[r2SCAN] Zr2Co3CuSn2 in P-4m2: formation energy = -0.32 eV per atom
[r²SCAN+U] Bi2CoFeO6 in Pmc21: largest atomic moment = 3.73 μB, magnetisation = 0.09 T, lead of parallel spins over the best other order = -146 meV per magnetic atom